Crystal  Symmetry  Theory  Effective mass of electrons [m_e]
PbIn2I2Cl2  C2/m  r²SCAN+rVV10  0.62
BaTmF5  C2/c  DFT-r2SCAN  0.65
CaNiF5  P2_1/c  r²SCAN+U  12.00
C8H11N5O4  P-1  r²SCAN+rVV10  8.30
InGa2N3  Cc  DFT-r2SCAN  0.13
C12H2F8N2  P2_1/c  r²SCAN+rVV10  1.70
Li4GdUO6  C2  r²SCAN+U  18.00
Cs(NH3)OH  P2_1/c  r²SCAN+rVV10  0.42
Y3In5S12  P2_1/m  DFT-r2SCAN  0.90
CsKCa2Bi2  P4mm  r²SCAN+rVV10  0.21
Cs2AgLuCl6  Fm-3m  r²SCAN+rVV10  0.37
TcIBr3  Cc  r²SCAN+rVV10  5.90